Simulation summary

Within HSE06 hybrid DFT, the P_Si–H_i pair in sinoite (Si2N2O) (lowest formation energy configuration for each q) (remark: not checked against measurements) is found to have a (0/-2) charge transition level above the VBM at -1.5% hydrostatic volume change of 5.344 eV, a (0/-2) charge transition level above the VBM at +1.5% hydrostatic volume change of 5.083 eV, a Fermi level above EV at which the stable charge state changes between 0 and -2, with -2% biaxial strain in the (001) plane of 5.487 eV, a Fermi level above EV at which the stable charge state changes between 0 and -2, with +2% biaxial strain in the (001) plane of 4.974 eV, a thermodynamic transition level ε(0/-2) relative to the valence band maximum, uniaxial stress along [100] giving -1% strain of 5.244 eV and a thermodynamic transition level ε(0/-2) relative to the valence band maximum, uniaxial stress along [100] giving +1% strain of 5.167 eV.
Within RPBE//rev-vdW-DF2, O adsorbed as a single atom on Rh(111) carrying 2.5 CH3C(NCH3)2 fragments/nm² (1.57 nm² cell, Me-amd: N,N'-dimethylacetamidinate) (remark: the same calculation in rev-vdW-DF2 missed its lab check on clean surfaces; the clean surface's cell may differ in width) is found to have a coverage-induced change in adsorption energy from the clean surface (positive if weaker) of 0.01 eV.
Within HSE06 ΔSCF on r2SCAN geometries, an In atom (neighbours O at 2.02, 2.05, 2.06, 2.22 and 2.30 Å; nearest metal Zn at 2.84 Å; 3.43 Å from the defect) at an O vacancy (charge +2; the missing O was bonded to 2 In and 2 Zn; nearest metals In at 2.2 Å, Zn at 2.5 Å, Zn at 2.5 Å, Zn at 2.9 Å and Zn at 3.2 Å) in a-In–Ga–Zn–O with cation ratio In:Ga:Zn = 5:1:6 (remark: not checked against measurements; a learned potential made the glass; includes a lasting rearrangement of the glass; without the cell's charged background, about 0.2 eV higher per unit of positive charge) is found to have an In 3d XPS binding energy shift vs. the mean over In atoms in the defect-free film of 0.26 eV.
The Ge_Si–O_N pair in β-Si3N4 (lowest formation energy configuration for each q) was studied in HSE06 hybrid DFT (remark: not checked against measurements), where its (+1/-1) charge transition level above the VBM at -1.5% hydrostatic volume change equals 2.990 eV, its (+1/-1) charge transition level above the VBM at +1.5% hydrostatic volume change equals 2.959 eV, its Fermi level above EV at which the stable charge state changes between +1 and -1, with -2% biaxial strain in the (001) plane equals 3.060 eV, its Fermi level above EV at which the stable charge state changes between +1 and -1, with +2% biaxial strain in the (001) plane equals 2.842 eV, its thermodynamic transition level (+1/-1) relative to the valence band maximum, uniaxial stress along [100] giving -1% strain, energetically preferred orientation equals 2.949 eV and its thermodynamic transition level (+1/-1) relative to the valence band maximum, uniaxial stress along [100] giving +1% strain, energetically preferred orientation equals 2.929 eV.
a free-standing (-111) film of 6 cation layers cut from monoclinic (P21/c) ZrO2 (bare, doped with 1 Hf for Zr per 44 Å² cell, dopants in the middle layers) was studied in one-shot HSE06 on r2SCAN+rVV10 orbitals and geometries (remark: not checked against measurements), where its solution energy (taking up monoclinic HfO2 and giving off monoclinic ZrO2) equals 0.004 eV per Hf.
Within r2SCAN+rVV10, the etch step (*O)3SiF + HF(g) + H2O(g) → (*O)2SiF2 + *OH + H2O(g) (HF breaking the Si-O back bond, with H2O as the proton's relay; biaxially strained by +2%) on α-cristobalite SiO2 cut along the (101) plane and hydroxylated to 4.9 Q³ Si–OH groups per nm² (lateral cell size: 1.70 nm²) (remark: this method missed its lab check on barriers; a better way to the gas may need less; a higher saddle may lie on the way; a lower path may exist) is found to have an overall barrier height (greatest energy of any state above any preceding one, desorption steps included) of 1.18 eV.
A Ga atom (bonded to 4 O; 4.00 Å from the defect) at an O vacancy holding two H (charge 0; as two H on metals; the missing O was bonded to 3 Ga; nearest metals Ga at 1.8 Å, Ga at 1.9 Å, Ga at 2.0 Å, Ga at 2.8 Å and Ga at 3.2 Å) in amorphous Ga2O3 (a-Ga2O3) was studied in r2SCAN meta-GGA (remark: not checked against measurements; a learned potential made the glass; with the core hole its sign may differ), where its initial-state gallium 1s core-electron binding energy minus its mean value in the film without defects equals 0.45 eV and its initial-state Ga 1s core-level binding energy shift relative to the same atom in the defect-free structure equals 0.01 eV.
Within optB88-vdW//rev-vdW-DF2, Al(N(CH3)2)3 adsorbed on Al-terminated RuAl(100) precovered with 1.9 acac per nm² (1.61 nm² cell, acac: acetylacetonate) (remark: the same calculation in rev-vdW-DF2 missed its lab check on clean surfaces) is found to have a chemisorption or physisorption energy (negative if bound) of -3.15 eV and a coverage-induced change in adsorption energy from the clean surface (positive if weaker) of -0.09 eV.
Within r2SCAN+rVV10, GaN(10-10), with one F on each top Ga and one H on each top N, after adsorbing 8.1 HF per nm² (0.99 nm² cell) (remark: a rebuilt layer, which a real surface needn't reach) is found to have a number of broken back bonds per cell of 6.
a shorted thin-film capacitor of wurtzite-structured Al0.86B0.14N(0001) with N-terminated VN(111) as top and bottom electrodes (8 cation monolayers, zigzag-chain minority-cation order, rs-VN epitaxially strained to the film, single-domain state) was studied in r2SCAN+rVV10 (remark: not checked against measurements; an electrode reconstructed; an interface reacted; sensitive to spin), where its dielectric displacement at the film centre equals 137.4 μC cm⁻².
An O atom (neighbours In at 2.13 Å (which has 5 O), In at 2.13 Å (5 O), In at 2.26 Å (6 O), In at 2.27 Å (6 O)) in amorphous In2O3 (a-In2O3) (quenched structure 5, no defects, broadening of 1 eV, energy axis shifted so the ZnO peak matches experiment) was studied in LAK with a full core hole on r2SCAN geometries (remark: not checked against measurements; a learned potential made the glass), where its absolute height of the 1st of 3 peaks in the oxygen K-edge absorption spectrum equals 1.28 Mb, its peak absorption cross section at the oxygen K edge (2nd peak out of 3) equals 0.69 Mb and its O K-edge absorption cross section at the 3rd of 3 peaks equals 0.67 Mb.
the reaction Ir(EtCp)(cod)* → Ir(cyclo[C(CHCH3)CHCHCHCH])(cod)* + H* on Ir(111) precovered with 3.7 CO per nm² (1.61 nm² cell, cod: 1,5-cyclooctadiene) was studied in harmonic transition-state theory on RPBE//rev-vdW-DF2 (remark: may be too fast, as any rise to the separated fragments isn't counted; the reactant is unbound in this method, so this means little), where its 200 °C forward rate constant, log10(k/s⁻¹) equals 7.8, its 300 °C forward rate constant, log10(k/s⁻¹) equals 8.7 and its 400 °C forward rate constant, log10(k/s⁻¹) equals 9.4.
Within r2SCAN+rVV10//rev-vdW-DF2, the SiH2Cl2* → SiHCl2* + H* step on Si-terminated TaSi2(10-12) at a CH3O precoverage of 7.9 nm⁻² (periodic surface cell of 1.53 square nanometres) (remark: the same calculation in rev-vdW-DF2 missed its lab check on clean surfaces' barriers; the layer has a lower arrangement that the search missed; the surface itself rearranges; counts from the reactant's rearranged layer; the top may be too high, as its layer is in a higher form than the reactant's; the search may have missed a lower arrangement of the layer; may include a further rebuilding of the surface; the barrier may be too low, as DFT didn't follow the whole path; it binds differently on the clean surface) is found to have a transition-state energy relative to that on the clean surface, both referenced to the gas phase of 1.20 eV.
Within DFT-LDA, rutile-phase TiO2 containing 1 Y and 1 Sb in place of Ti atoms per 16 formula units (energetically preferred among the configurations studied, no residual stress, space group No. 8 (Cm), a ≤ b (ideal rutile host axes), monodomain at 0 K with strain held fixed) (remark: the same calculation in r2SCAN+rVV10 missed its lab check; the rutile cell can't hold a distortion that may lower it; a very soft mode makes the permittivity uncertain along one axis; functionals disagree on how polar it is; the cell is polar, so this may be a frozen ferroelectric's response; undoped rutile TiO2 comes out much too soft) is found to have a ⟨εs⟩ of 520, a static dielectric tensor component εaa of 487, a static dielectric tensor component εbb of 487 and a c-axis static dielectric constant of 580.
An O atom (bonded to 3 In and 1 Ga; 3.12 Å from the defect) at an O vacancy with one H 2.6 Å away (charge -1; as H on metal; the missing O was bonded to 3 In and 1 Zn; the metals nearest to the vacant site are Ga at 1.7 Å, In at 1.7 Å, In at 2.5 Å, In at 2.9 Å and Zn at 3.2 Å) in a-In–Ga–Zn–O with cation ratio In:Ga:Zn = 4:1:1 was studied in HSE06 on r2SCAN geometries (remark: such values missed their lab check; a learned potential made the glass; metals trap two of the electrons, and in HSE06 such forms are almost never as stable as charge +1; the sign means little, as η is near 1), where its ¹⁷O quadrupole coupling constant (C_Q) equals 2.68 MHz.
An O atom (bonded to 1 In and 2 Zn at 1.89 to 2.07 Å) in amorphous In-Zn oxide (In:Zn = 1:5) (defect-free, quenched sample 4) was studied in LAK on r2SCAN geometries (remark: such values missed their lab check; a learned potential made the glass; the sign means little, as η is near 1), where its ¹⁷O quadrupole coupling constant (C_Q) equals 3.08 MHz.
a shorted capacitor of polar (Pca21) ZrO2 (001) on Ti-ended TiN(111) and under Mo(110) (8 cation planes thick, rock-salt TiN and bcc Mo strained to fit the film, abrupt single-domain model, polarization counted from cubic fluorite, polarized toward the top interface) was studied in PBEsol on r2SCAN+rVV10 geometries (remark: not checked against measurements), where its out-of-plane electric field in the film (negative when opposite to the polarization) equals 3.2 MV/cm.
Within PBEsol on HSE06 geometries, the Al_Hf–Cu_i pair in baddeleyite-type HfO2 (charge +1, spin 1/2, about C1 symmetry, nucleus: Hf with 7 O at 2.04 to 2.22 Å, 3.88 Å from the atom with the most spin) (remark: hardly checked against measurements for such a metal; the isotropic part lacks core polarization) is found to have a Hf-177 isotropic HFCC of 2.82 MHz and a dipolar ¹⁷⁷Hf hyperfine coupling constant T (A∥ = a_iso + 2T) of 0.95 MHz.
Within ωB97X-D3(BJ), the pre-reaction complex of the gas-phase ligand exchange AlH(CH3)2 + SiCl(CH3)3 → AlH(CH3)Cl + Si(CH3)4 (spin singlet) is found to have an Al–C separation for the bond that undergoes scission in the reaction of 1.96 angstrom, a Mayer bond order of the reaction's scissile Al–C bond of 1.06, a Si–Cl separation for the bond that undergoes scission in the reaction of 2.13 angstrom, a Mayer bond order of the reaction's scissile Si–Cl bond of 0.89, an Al-Cl bond distance (bond that forms during the reaction) of 2.53 angstrom and a MBO of the Al–Cl bond that forms in the reaction of 0.33.
Ge (Fd-3m) with Mg on 3.12% of the Ge sites (1.4×10²¹ cm⁻³) (periodic array of neutral dopants, at the undoped r2SCAN lattice, no spin-orbit coupling, conduction band edge taken at L) was studied in LAK on r2SCAN geometries (remark: the same calculation in HSE06 missed its lab check), where its band-filling shift of the absorption edge for as many holes in the rigid bands of the dopant-free host equals 1.239 eV, its rigid-band optical mass of the undoped host at the same hole density equals 0.372 mₑ and its unscreened plasma energy of the undoped host in the rigid-band approximation at the same hole concentration equals 3.18 eV.
SiH2I on Si-terminated NiSi2(111) with 6.1 I atoms per nm² preadsorbed (periodic surface cell of 1.15 square nanometres) was studied in rev-vdW-DF2 (remark: this method missed its lab check on clean surfaces), where its E_f [SiH4(g)/HI(g)/H2(g) reference] equals -0.98 eV and its coverage-induced change in adsorption energy from the clean surface (positive if weaker) equals 0.59 eV.
The ligand transfer F* + AlCl(CH3)2 → CH3* + AlFCl(CH3), which hands CH3 to a top Al atom (originally bonded to 2 O and 2 F; already with 2 CH3 in place of as many F) on α-Al2O3(0001) slab with a fluorinated surface holding 10.2 F per nm² (in-plane supercell area: 1.37 nm2) was studied in rev-vdW-DF2//r2SCAN+rVV10 (remark: not checked against measurements; the starting surface has a lower form), where its adsorption energy of the reactant in the initial state, negative when bound equals -1.37 eV and its energy change from the separated reactants to the products as adsorbed, desorption not included equals 1.03 eV.
Within PBE0-D4//rev-vdW-DF2, solid Zn2(C6H12NS2)4 (C6H12NS2 has SMILES CCN(C(=S)[S-])C(C)C) (molecular crystal, SG P21/c, 2 f.u./primitive cell) (remark: the same calculation in rev-vdW-DF2 missed its lab check on differences between like compounds; melting and decomposition are ignored; this method overstates metal-organics' vapor pressures, on average over tenfold) is found to have a common logarithm of the equilibrium vapor pressure in Pa at 200 °C of 2.3, a common logarithm of the equilibrium vapor pressure in Pa at 250 °C of 3.9 and a common logarithm of the equilibrium vapor pressure in Pa at 300 °C of 5.1.
Mo(CH2CHCHCH2)2(CH2CHCHCH)* → Mo(CH2CHCHCH2)2* + CH2CHCHCH* on Mo(110) was studied in optB88-vdW//rev-vdW-DF2 (remark: the same calculation in rev-vdW-DF2 missed its lab check), where its intrinsic activation energy of the surface step, from the adsorbed reactant equals 1.99 eV.